Computed values

## non-crystalline In–Ga–Zn oxide with [In]:[Ga]:[Zn] = 3:1:1, H atom (neighbours Zn at 1.72 Å (which has 4 O), In at 1.89 Å (4 O); nearest O at 2.49 and 2.52 Å) at interstitial H (charge 0; as H on metal; nearest metals Zn at 1.7 Å, In at 1.9 Å, In at 3.4 Å, In at 3.5 Å and Zn at 3.6 Å)
LAK on r²SCAN geometries results
remark: a learned potential made the glass; the structure isn't a minimum in HSE06; this form is never the stable one in HSE06
l = 0 component of the spin population in the atom's PAW augmentation sphere: 0.094 electrons

## non-crystalline In–Ga–Zn oxide with [In]:[Ga]:[Zn] = 3:2:1, O atom (neighbours Ga at 1.85 Å (which has 3 O), In at 2.10 Å (5 O), In at 2.14 Å (5 O); 2.1 Å from the defect) at an O vacancy (charge +1; the missing O was bonded to 3 In and 1 Ga; nearest metals Ga at 1.5 Å, In at 1.9 Å, In at 2.3 Å, In at 2.9 Å and Ga at 3.7 Å)
LAK on r²SCAN geometries results
remark: a learned potential made the glass; this form is never the stable one in HSE06
l = 0 component of the spin population in the atom's PAW augmentation sphere: 0.006 electrons
n<sub>p</sub>↑ − n<sub>p</sub>↓ within the atomic PAW sphere: 0.056 electrons

## amorphous gallium-zinc oxide (1:5 Ga:Zn), Zn atom (neighbours O at 1.89, 1.89, 1.97 and 2.27 Å; nearest metal Zn at 2.52 Å; 2.69 Å from the defect) at an O vacancy (charge +1; the missing O was bonded to 1 Ga and 3 Zn; nearest metals Ga at 1.7 Å, Zn at 1.9 Å, Zn at 2.2 Å, Zn at 2.7 Å and Zn at 3.3 Å)
HSE06 on r²SCAN geometries results
remark: a learned potential made the glass; the structure isn't a minimum in HSE06; this form is never the stable one in HSE06
l = 0 component of the spin population in the atom's PAW augmentation sphere: -0.001 electrons
n<sub>p</sub>↑ − n<sub>p</sub>↓ within the atomic PAW sphere: -0.001 electrons
d-orbital spin population in the atom's PAW sphere: 0.002 electrons

## amorphous In-Ga-Zn oxide (In:Ga:Zn = 1:3:2), In atom (neighbours O at 2.13, 2.16, 2.17 and 2.17 Å; nearest metal Ga at 3.03 Å; 2.0 Å from the defect) with the most spin in its sphere at an O vacancy (charge +1; the missing O was bonded to 2 In and 2 Zn; nearest metals In at 2.0 Å, Zn at 2.1 Å, Zn at 2.3 Å, In at 2.8 Å and Zn at 3.2 Å)
r²SCAN results
remark: a learned potential made the glass; this form is never the stable one in HSE06
l = 0 component of the spin population in the atom's PAW augmentation sphere: 0.117 electrons
n<sub>p</sub>↑ − n<sub>p</sub>↓ within the atomic PAW sphere: 0.070 electrons
d-orbital spin population in the atom's PAW sphere: 0.008 electrons

## non-crystalline In–Ga–Zn oxide with [In]:[Ga]:[Zn] = 1:4:1, Ga atom (neighbours O at 1.81, 1.81 and 1.87 Å; nearest metal Ga at 3.14 Å; 1.75 Å from the defect) with the most spin in its sphere at an O vacancy (charge +1; the missing O was bonded to 3 Ga; nearest metals Ga at 1.7 Å, Ga at 2.1 Å, Ga at 2.4 Å, Ga at 3.4 Å and In at 3.6 Å)
r²SCAN results
remark: a learned potential made the glass; this form is never the stable one in HSE06
l = 0 component of the spin population in the atom's PAW augmentation sphere: 0.054 electrons
n<sub>p</sub>↑ − n<sub>p</sub>↓ within the atomic PAW sphere: 0.075 electrons
d-orbital spin population in the atom's PAW sphere: 0.010 electrons

## amorphous indium-gallium oxide (1:1 In:Ga), O atom (neighbours In at 2.16 Å (which has 5 O), In at 2.17 Å (4 O), In at 2.31 Å (6 O), In at 2.48 Å (6 O); 2.54 Å from the defect) at an O vacancy (charge +1; the missing O was bonded to 3 In; nearest metals In at 2.0 Å, In at 2.0 Å, In at 2.4 Å, Ga at 3.2 Å and In at 3.5 Å)
HSE06 on r²SCAN geometries results
remark: a learned potential made the glass; this form is never the stable one in HSE06
l = 0 component of the spin population in the atom's PAW augmentation sphere: 0.009 electrons
n<sub>p</sub>↑ − n<sub>p</sub>↓ within the atomic PAW sphere: 0.047 electrons

## Ga<sub>2</sub>O<sub>3</sub> with an amorphous structure, Ga atom (neighbours O at 1.83, 1.85 and 1.94 Å; nearest metal Ga at 3.06 Å; 1.91 Å from the defect) with the most spin in its sphere at an O vacancy (charge +1; the missing O was bonded to 3 Ga; nearest metals Ga at 1.9 Å, Ga at 2.2 Å, Ga at 2.6 Å, Ga at 2.7 Å and Ga at 2.9 Å)
LAK on r²SCAN geometries results
remark: a learned potential made the glass; this form is never the stable one in HSE06
l = 0 component of the spin population in the atom's PAW augmentation sphere: 0.154 electrons
n<sub>p</sub>↑ − n<sub>p</sub>↓ within the atomic PAW sphere: 0.111 electrons
d-orbital spin population in the atom's PAW sphere: 0.000 electrons

## low-density non-crystalline InGaZnO<sub>4</sub> (mass density 5.53 g/cm³), In atom (neighbours O at 2.12, 2.16, 2.18, 2.22 and 2.33 Å; nearest metal Ga at 2.97 Å; 5.89 Å from the defect) at an O vacancy (charge +1; the missing O was bonded to 1 Ga and 2 Zn; nearest metals Ga at 1.8 Å, Zn at 1.9 Å, Zn at 2.2 Å, Zn at 3.2 Å and Zn at 3.5 Å)
r²SCAN results
remark: a learned potential made the glass; this form is never the stable one in HSE06
l = 0 component of the spin population in the atom's PAW augmentation sphere: 0.021 electrons
n<sub>p</sub>↑ − n<sub>p</sub>↓ within the atomic PAW sphere: 0.021 electrons
d-orbital spin population in the atom's PAW sphere: 0.013 electrons

## amorphous gallium-zinc oxide (1:1 Ga:Zn), H atom (neighbours Ga at 1.64 Å (which has 3 O), Zn at 1.96 Å (3 O); nearest O at 2.82 and 2.84 Å) at an O vacancy holding one H (charge 0; as H on metal; the missing O was bonded to 2 Ga and 1 Zn; nearest metals Ga at 1.8 Å, Zn at 2.0 Å, Ga at 2.9 Å, Zn at 3.0 Å and Zn at 3.1 Å)
r²SCAN results
remark: a learned potential made the glass; this form is never the stable one in HSE06
l = 0 component of the spin population in the atom's PAW augmentation sphere: 0.005 electrons

## non-crystalline In–Ga–Zn oxide with [In]:[Ga]:[Zn] = 2:3:1, Ga atom (neighbours O at 1.88, 1.89 and 1.90 Å; nearest metal Ga at 3.02 Å; 2.08 Å from the defect) with the most spin in its sphere at an O vacancy holding two H (charge +1; as H2; the missing O was bonded to 1 In, 2 Ga and 1 Zn; nearest metals Ga at 2.1 Å, Ga at 2.3 Å, In at 2.4 Å, Zn at 2.8 Å and Ga at 3.4 Å)
LAK on r²SCAN geometries results
remark: a learned potential made the glass; this form is never the stable one in HSE06
l = 0 component of the spin population in the atom's PAW augmentation sphere: 0.130 electrons
n<sub>p</sub>↑ − n<sub>p</sub>↓ within the atomic PAW sphere: 0.109 electrons
d-orbital spin population in the atom's PAW sphere: 0.003 electrons

## non-crystalline In–Ga–Zn oxide with [In]:[Ga]:[Zn] = 1:2:1, Ga atom (neighbours O at 1.82, 1.82, 1.87 and 1.88 Å; nearest metal Ga at 3.08 Å; 4.44 Å from the defect) at interstitial H (charge 0; as H on metal; nearest metals Zn at 1.9 Å, Ga at 2.7 Å, Ga at 3.0 Å, Ga at 3.2 Å and Zn at 3.4 Å)
r²SCAN results
remark: a learned potential made the glass; the structure isn't a minimum in HSE06; this form is never the stable one in HSE06
l = 0 component of the spin population in the atom's PAW augmentation sphere: 0.001 electrons
n<sub>p</sub>↑ − n<sub>p</sub>↓ within the atomic PAW sphere: 0.003 electrons
d-orbital spin population in the atom's PAW sphere: 0.001 electrons

## amorphous In-Ga-Zn oxide (In:Ga:Zn = 1:1:2), Zn atom (neighbours O at 1.89, 1.89 and 1.98 Å; nearest metal Zn at 2.65 Å; 4.63 Å from the defect) at an O vacancy holding one H (charge 0; as H on metal; the missing O was bonded to 1 In, 1 Ga and 2 Zn; nearest metals Zn at 1.9 Å, Ga at 2.0 Å, In at 2.1 Å, Zn at 2.3 Å and Zn at 3.4 Å)
r²SCAN results
remark: a learned potential made the glass; it may ionize in a larger cell; this form is never the stable one in HSE06
l = 0 component of the spin population in the atom's PAW augmentation sphere: 0.017 electrons
n<sub>p</sub>↑ − n<sub>p</sub>↓ within the atomic PAW sphere: 0.026 electrons
d-orbital spin population in the atom's PAW sphere: 0.013 electrons

## non-crystalline In–Ga–Zn oxide with [In]:[Ga]:[Zn] = 1:3:6, Zn atom (neighbours O at 1.95, 2.04, 2.10 and 2.28 Å; nearest metal Zn at 2.78 Å; 1.68 Å from the defect) at an O vacancy (charge +1; the missing O was bonded to 1 Ga and 3 Zn; nearest metals Zn at 1.7 Å, Zn at 1.7 Å, Zn at 2.5 Å, Ga at 2.8 Å and Zn at 3.1 Å)
r²SCAN results
remark: a learned potential made the glass; this form is never the stable one in HSE06
l = 0 component of the spin population in the atom's PAW augmentation sphere: 0.046 electrons
n<sub>p</sub>↑ − n<sub>p</sub>↓ within the atomic PAW sphere: 0.040 electrons
d-orbital spin population in the atom's PAW sphere: 0.009 electrons

## amorphous In-Zn oxide (In:Zn = 1:5), O atom (neighbours Zn at 1.93 Å (which has 4 O), Zn at 1.96 Å (4 O), Zn at 1.98 Å (4 O), Zn at 2.07 Å (4 O); 2.62 Å from the defect) at interstitial H (charge 0; as H on metal; nearest metals Zn at 1.7 Å, Zn at 1.8 Å, Zn at 2.1 Å, Zn at 3.0 Å and Zn at 3.1 Å)
LAK on r²SCAN geometries results
remark: a learned potential made the glass; the structure isn't a minimum in HSE06; this form is never the stable one in HSE06
l = 0 component of the spin population in the atom's PAW augmentation sphere: 0.003 electrons
n<sub>p</sub>↑ − n<sub>p</sub>↓ within the atomic PAW sphere: 0.093 electrons

## non-crystalline In–Ga–Zn oxide with [In]:[Ga]:[Zn] = 4:1:1, In atom (neighbours O at 2.07, 2.08, 2.12, 2.24 and 2.34 Å; nearest metal Zn at 3.00 Å; 2.47 Å from the defect) at an O vacancy holding one H (charge 0; as H on metal; the missing O was bonded to 2 In, 1 Ga and 1 Zn; nearest metals Zn at 1.9 Å, In at 1.9 Å, Zn at 2.7 Å, In at 2.7 Å and In at 3.5 Å)
HSE06 on r²SCAN geometries results
remark: a learned potential made the glass; it may ionize in a larger cell; this form is never the stable one in HSE06
l = 0 component of the spin population in the atom's PAW augmentation sphere: 0.002 electrons
n<sub>p</sub>↑ − n<sub>p</sub>↓ within the atomic PAW sphere: 0.002 electrons
d-orbital spin population in the atom's PAW sphere: 0.001 electrons

## amorphous indium-gallium oxide (1:5 In:Ga), O atom (neighbours Ga at 1.84 Å (which has 4 O), Ga at 1.84 Å (3 O), In at 2.19 Å (6 O); 2.59 Å from the defect) at an O vacancy (charge +1; the missing O was bonded to 3 Ga; nearest metals Ga at 1.7 Å, Ga at 1.8 Å, Ga at 2.3 Å, Ga at 2.7 Å and Ga at 3.4 Å)
LAK on r²SCAN geometries results
remark: a learned potential made the glass; the structure isn't a minimum in HSE06; this form is never the stable one in HSE06
l = 0 component of the spin population in the atom's PAW augmentation sphere: 0.006 electrons
n<sub>p</sub>↑ − n<sub>p</sub>↓ within the atomic PAW sphere: 0.062 electrons

## amorphous gallium-zinc oxide (2:1 Ga:Zn), Ga atom (neighbours O at 1.81, 1.84, 1.86 and 1.87 Å; nearest metal Zn at 2.78 Å; 5.83 Å from the defect) at an O vacancy holding one H (charge 0; as H on metal; the missing O was bonded to 2 Ga and 1 Zn; nearest metals Zn at 1.9 Å, Ga at 2.0 Å, Ga at 2.5 Å, Ga at 2.7 Å and Ga at 3.2 Å)
HSE06 on r²SCAN geometries results
remark: a learned potential made the glass; this form is never the stable one in HSE06
l = 0 component of the spin population in the atom's PAW augmentation sphere: 0.003 electrons
n<sub>p</sub>↑ − n<sub>p</sub>↓ within the atomic PAW sphere: 0.004 electrons
d-orbital spin population in the atom's PAW sphere: 0.001 electrons

## non-crystalline In–Ga–Zn oxide with [In]:[Ga]:[Zn] = 5:1:6, H atom (neighbours In at 1.80 Å (which has 4 O), In at 2.22 Å (5 O); nearest O at 2.63 and 2.67 Å) at an O vacancy holding one H (charge 0; as H on metal; the missing O was bonded to 3 In and 1 Ga; nearest metals In at 2.2 Å, Ga at 2.5 Å, In at 2.7 Å, In at 2.9 Å and Zn at 3.4 Å)
r²SCAN results
remark: a learned potential made the glass; it may ionize in a larger cell; this form is never the stable one in HSE06
l = 0 component of the spin population in the atom's PAW augmentation sphere: 0.003 electrons

## non-crystalline In–Ga–Zn oxide with [In]:[Ga]:[Zn] = 2:1:1, H atom (neighbours In at 1.81 Å (which has 5 O), In at 2.11 Å (4 O); nearest O at 2.63 and 2.69 Å) at an O vacancy holding one H (charge 0; as H on metal; the missing O was bonded to 3 In and 1 Ga; nearest metals In at 1.8 Å, In at 2.4 Å, Ga at 2.5 Å, In at 3.5 Å and In at 3.6 Å)
LAK on r²SCAN geometries results
remark: a learned potential made the glass; this form is never the stable one in HSE06
l = 0 component of the spin population in the atom's PAW augmentation sphere: 0.004 electrons

## amorphous In-Zn oxide (In:Zn = 1:2), Zn atom (neighbours O at 2.02, 2.04, 2.07, 2.11 and 2.13 Å; nearest metal Zn at 2.81 Å; 3.73 Å from the defect) at interstitial H (charge 0; as H on metal; nearest metals Zn at 1.7 Å, In at 2.1 Å, In at 2.5 Å, Zn at 2.9 Å and Zn at 3.0 Å)
r²SCAN results
remark: a learned potential made the glass; the structure isn't a minimum in HSE06; this form is never the stable one in HSE06
l = 0 component of the spin population in the atom's PAW augmentation sphere: -0.002 electrons
n<sub>p</sub>↑ − n<sub>p</sub>↓ within the atomic PAW sphere: -0.001 electrons
d-orbital spin population in the atom's PAW sphere: 0.009 electrons

## amorphous indium-zinc oxide (1:3 In:Zn), Zn atom (neighbours O at 1.95, 1.96, 2.04 and 2.25 Å; nearest metal Zn at 2.64 Å; 1.75 Å from the defect) at an O vacancy (charge +1; the missing O was bonded to 2 In and 1 Zn; nearest metals Zn at 1.8 Å, In at 2.2 Å, In at 2.3 Å, Zn at 3.2 Å and Zn at 3.3 Å)
LAK on r²SCAN geometries results
remark: a learned potential made the glass; it may ionize in a larger cell; this form is never the stable one in HSE06
l = 0 component of the spin population in the atom's PAW augmentation sphere: 0.001 electrons
n<sub>p</sub>↑ − n<sub>p</sub>↓ within the atomic PAW sphere: 0.006 electrons
d-orbital spin population in the atom's PAW sphere: 0.014 electrons

## non-crystalline In–Ga–Zn oxide with [In]:[Ga]:[Zn] = 2:1:2, H atom (neighbours Zn at 1.78 Å (which has 4 O), In at 2.18 Å (4 O); nearest O at 2.37 and 2.42 Å) with the most spin in its sphere at an O vacancy holding two H (charge +1; as two H on metals; the missing O was bonded to 3 In and 1 Zn; nearest metals In at 2.0 Å, Zn at 2.1 Å, In at 2.3 Å, In at 2.5 Å and Zn at 3.6 Å)
LAK on r²SCAN geometries results
remark: a learned potential made the glass; the structure isn't a minimum in HSE06; this form is never the stable one in HSE06
l = 0 component of the spin population in the atom's PAW augmentation sphere: 0.193 electrons

## amorphous gallium-zinc oxide (1:2 Ga:Zn), H atom (neighbours Zn at 1.61 Å (which has 3 O), Zn at 1.75 Å (4 O); nearest O at 2.53 and 2.53 Å) at an O vacancy holding one H (charge 0; as H on metal; the missing O was bonded to 1 Ga and 2 Zn; nearest metals Zn at 1.4 Å, Zn at 2.0 Å, Ga at 2.6 Å, Ga at 3.2 Å and Zn at 3.5 Å)
HSE06 on r²SCAN geometries results
remark: a learned potential made the glass; this form is never the stable one in HSE06
l = 0 component of the spin population in the atom's PAW augmentation sphere: 0.002 electrons

## amorphous indium-gallium oxide (1:2 In:Ga), Ga atom (neighbours O at 1.84, 1.85 and 1.87 Å; nearest metal Ga at 2.75 Å; 1.77 Å from the defect) with the most spin in its sphere at an O vacancy (charge +1; the missing O was bonded to 2 In and 2 Ga; nearest metals Ga at 1.8 Å, In at 2.1 Å, In at 2.2 Å, Ga at 2.5 Å and Ga at 3.8 Å)
LAK on r²SCAN geometries results
remark: a learned potential made the glass; this form is never the stable one in HSE06
l = 0 component of the spin population in the atom's PAW augmentation sphere: 0.079 electrons
n<sub>p</sub>↑ − n<sub>p</sub>↓ within the atomic PAW sphere: 0.091 electrons
d-orbital spin population in the atom's PAW sphere: 0.012 electrons